First-principles data

[r²SCAN] tetragonal Cd2SnSiP4 (I-4, No. 82), (102)-oriented surface: surface energy γ = 0.8 J/m²
[r²SCAN] tetragonal Th2Ge (I4/mcm, No. 140), (310)-oriented surface: electron work function = 3.3 eV
[r2SCAN+D4] orthorhombic SiTe (Pnma, No. 62), (011)-oriented surface: surface energy γ = 0.2 J/m²
[r2SCAN+rVV10] P (C2/m), (021) surface: surface energy γ = 0.1 J/m²
[r²SCAN] Na2GeS3 (P21/c), neutral S vacancy: total magnetic moment change ΔM upon vacancy formation = 0.00 μ_B
[r2SCAN+rVV10] monoclinic ZrVO4 (P2/c, No. 13): average electron effective mass = 2.92 m_0
[r²SCAN] cubic Li2PtGa (F-43m, No. 216), (110)-oriented surface: electron work function = 3.8 eV
[r²SCAN] hexagonal HfMnGe (P-62m, No. 189): formation energy = -0.6 eV per atom
[an optimally tuned hybrid (PBE-based)] chalcopyrite AgAlS2 (I-42d, No. 122): tuned SR EXX fraction = 32.1 %, spatial spread of the Wannier orbital on which the hybrid functional is tuned = 2.02 Å²
[r²SCAN] Cu8Ga7RuO16 (P1): volume per atom = 12 A^3/atom
[HSE] cubic ZnBe3Te4 (P-43m, No. 215): magnetic moment = 0.0 μ_B/atom
[HSE06, as a correction to r2SCAN] triclinic Ca2V2O7 (P-1, No. 2), (001)-oriented surface (remark: about 0.3 eV more on a face of like energy): depth of the HSE06 conduction band minimum below the vacuum level = 3.22 eV, ionization energy (HSE06) = 7.89 eV
[r2SCAN+rVV10] monoclinic BiScO4 (P2/c, No. 13): crystal density = 7.04 g cm⁻³, ΔE vs. competing phases = 18 meV/atom, cohesive energy of the solid = 5.23 eV per atom
[RPBE] TcMn2C (Pnma), (110) surface (remark: on (110), next to Mn and Tc): RPBE energy of N2 fragments coadsorbed on neighboring sites = -1.59 eV
[band alignment in G0W0 (on r2SCAN's bands)] monoclinic Sc2Ti3O9 (C2/m, No. 12), (001)-oriented surface (remark: a learned potential puts a cut that couldn't be used 0.42 J/m² lower; the crystal distorts in a learned potential): ionization energy (G0W0) = 8.16 eV, electron affinity χ at the G_0W_0 level = 4.99 eV, G0W0 hole injection barrier from rutile TiO2 = -0.01 eV, lowest carrier injection barrier from rutile-phase TiO2 in one-shot GW = -0.20 eV, ΔEc relative to rutile TiO2 (G₀W₀, lowest-energy surface) = -0.20 eV
[GGA-PBEsol] hexagonal V3GaC2 (P63/mmc, No. 194): formation energy = -0.6 eV per atom